| Formula | Symmetry | Functional | Remark | Hole conductivity effective mass (directional harmonic mean) [m0] |
|---|---|---|---|---|
| W₂Mo₂SeTe₇ | P3m1 | GLLB-SC | doubtful | 1.655 |